Calculated properties

rev-vdW-DF2 run on α-SnSe finished: electron effective mass = 0.15 m_e
PBEsol+D3 run on 4H-SiC [#186], +3% biaxial strain in the (0001) plane finished: electron effective mass = 0.33 m_e [experimental value: unstrained SiC (4H, P63mc): electron mass = 0.36 m_e (300 K)]